Simulation summary

formula & symmetry & system & theory & remark & result \\
\hline
SnSi$_3$ & P$\bar{4}$m2 & neutral vacancy on the Si sublattice (V$_{Si}$) (site 3 of 5), 24-site supercell & PBEsol & doubtful & net spin magnetic moment per cell 0.184 μ_B; largest local magnetic moment (spin contribution) 0.022 μ_B \\
InAl$_4$P$_2$As$_3$ & I$\bar{4}$m2 & Cd-on-In substitution (Cd$_{In}$), 1 out of 5 & HSE06 & doubtful & net spin magnetic moment per cell 1 μ_B \\
CuRhSnSe4 & Imma & Ti substituting for Rh, 1 in 4 & vdW-DF-cx & doubtful: the moment doesn't fit the electron count, so bands are partly filled on this k-mesh & net spin magnetic moment per cell 0.667 μ_B; largest local magnetic moment (spin contribution) 0.605 μ_B \\
HfCoPdIn & F$\bar{4}$3m & Ni-on-Pd substitution (Ni$_{Pd}$), 1 out of 8 & PBEsol & doubtful & net spin magnetic moment per cell 3.438 μ_B \\
powellite (CaMoO$_4$) & - & Rh-on-Ca substitution (Rh$_{Ca}$), 1 out of 8 & r2SCAN+rVV10 & - & net spin magnetic moment per cell 3 μ_B; largest local magnetic moment (spin contribution) 2.347 μ_B \\
NaAgTl$_2$F$_6$ & R3 & Si-on-Tl substitution (Si$_{Tl}$) (6-fold site), 1 out of 6 & PBEsol & - & net spin magnetic moment per cell 1 μ_B; largest local magnetic moment (spin contribution) 0.232 μ_B \\
VW$_2$TaS$_8$ & P3m1 & neutral vacancy on the S sublattice (v$_{S}$) (site 2 of 8), 36-site supercell & r2SCAN+D3(BJ) & doubtful & net spin magnetic moment per cell 0.073 μ_B \\
SrAl$_4$O$_7$ & C2/c & Se-on-Al substitution (Se$_{Al}$) (site 1 of 2), 1 out of 8 & BEEF-vdW & - & net spin magnetic moment per cell 1 μ_B; largest local magnetic moment (spin contribution) 0.403 μ_B \\
Ga$_6$As$_5$Sb & P3m1 & neutral vacancy on the Ga sublattice (V$_{Ga}$) (site 2 of 6), 36-site supercell & LDA & doubtful: the moment doesn't fit the electron count, so bands are partly filled on this k-mesh & net spin magnetic moment per cell 0.533 μ_B; largest local magnetic moment (spin contribution) 0.116 μ_B \\
BaTiO$_3$ & P2$_1$/m & Y-on-Ba substitution (Y$_{Ba}$), 1 out of 6 & BEEF-vdW & - & net spin magnetic moment per cell 1.001 μ_B; largest local magnetic moment (spin contribution) 0.598 μ_B \\
β-BeH$_2$O$_2$ & - & As-on-O substitution (As$_{O}$) (site 2 of 2), 1 out of 16 & PBEsol+D3(BJ) & - & net spin magnetic moment per cell 1 μ_B \\
SrMgGe & Pnma & P-on-Ge substitution (P$_{Ge}$), 1 out of 8 & LAK & - & net spin magnetic moment per cell 0.921 μ_B; largest local magnetic moment (spin contribution) 0.029 μ_B \\